First-principles data

Compound & Space group & System & Theory & Remark & Formation energy from the elements [eV/atom] & experiment \\
\hline
CSi2O6 & C222 & - & DFT-LDA & doubtful: it includes the strain energy of another functional's geometry & -2.42 & - \\
W₃ZrSSe₇ & P3m1, No. 156 & - & PET-OMat-S (machine-learned potential) & doubtful: it includes the strain energy of another functional's geometry & -0.66 & - \\
ordered Sc₀.₅Al₀.₅N & R-3m, No. 166 & - & DFT (PBE) & doubtful: it includes the strain energy of another functional's geometry & -1.46 & - \\
La4N2Te3 & Pnnm & - & vdW-DF-cx & doubtful: it includes the strain energy of another functional's geometry & -1.67 & - \\
Pt₃Al₇ & Im-3m, No. 229 & - & DFT-LDA & - & -0.80 & - \\
ZrTa2C3 & C2/m & - & vdW-DF-cx & - & -0.88 & - \\
CdInAlO4 & Imma & - & DFT-LDA & doubtful: it includes the strain energy of another functional's geometry & -2.26 & - \\
CaHgAs & P6₃/mmc, No. 194 & - & SevenNet-0 (machine-learned potential) & - & -0.56 & - \\
PbMg3Se2Te2 & Pm & - & DFT (PBE) & - & -0.84 & - \\
TaVN₂ & P3m1, No. 156 & - & DFT (PBEsol) & - & -0.94 & - \\
La₂Rh₂In & P4/mbm, No. 127 & - & PET-OMAD-S (machine-learned potential) & - & -0.71 & - \\
YNi₆Sn₄Ge₂ & P6/mmm, No. 191 & - & DFT (PBE) & - & -0.34 & - \\
GeSc₂STe₃ & Imm2, No. 44 & - & SevenNet-0 (machine-learned potential) & doubtful: it relaxed to a cell whose proportions differ from the given one's by over 8% & -0.93 & - \\
MgCu2-type Ni₂Y & - & - & DFT-LDA & - & -0.47 & - \\
NiAgPt₂ & P4/mmm, No. 123 & - & MACE-MPA-0 (machine-learned potential) & - & 0.08 & - \\
gadolinium orthotantalate & P2/c, No. 13 & - & DFT (PBEsol) & - & -3.34 & - \\
Fe₃Ni₂ & C2/m, No. 12 & - & DFT (PBE) & - & 0.01 & - \\
Hf₃TaC₄ & R-3m, No. 166 & - & r2SCAN+SOC & doubtful: it includes the strain energy of another functional's geometry & -1.07 & - \\
Ce₂LaO₃ & P-3m1, No. 164 & - & MS2 & doubtful: it includes the strain energy of another functional's geometry & -2.90 & - \\
calcium difluoride & Fm-3m, No. 225 & - & SevenNet-0 (machine-learned potential) & - & -3.90 & formation enthalpy -290 kcal/mol (298 K) \\
ordered Hf₀.₇₅Ti₀.₂₅O₂ & I-42m, No. 121 & - & rSCAN & doubtful: it includes the strain energy of another functional's geometry & -3.66 & - \\
LaYSc₂O₆ & P-3m1, No. 164 & - & DFT (PBE) & - & -3.51 & - \\
CsKMgSe₂ & P-4m2, No. 115 & - & DFT-LDA & - & -0.83 & - \\
Hf6NbC4N3 & R3m & - & DFT (PBEsol) & - & -1.35 & - \\
Hf2ZrTiSi4 & Pm & - & TPSS & doubtful: it includes the strain energy of another functional's geometry & -0.88 & - \\
Sc4AlBN6 & P3m1 & - & MACE-MPA-0 (machine-learned potential) & - & -1.30 & - \\
TaReS₂Te₂ & P3m1, No. 156 & - & optB88-vdW & - & -0.42 & - \\
InGeSbTe4 & I-4m2 & - & DFT (PBEsol) & - & -0.06 & - \\
ScCu₂InO₄ & P2/m, No. 10 & - & LAK & doubtful: it includes the strain energy of another functional's geometry & -2.11 & - \\
ordered WS₀.₇₅Se₁.₂₅ & Cm, No. 8 & ordered Cm structure with 40% unlike-atom pairs & r2SCAN+D3(BJ) & - & -0.75 & - \\
Sc2InAlO6 & R3 & - & LAK & doubtful: it includes the strain energy of another functional's geometry & -3.21 & - \\
ordered FeSe₀.₅Te₀.₅ & P-3m1, No. 164 & - & DFT (PBEsol) & doubtful: it includes the strain energy of another functional's geometry & 0.01 & - \\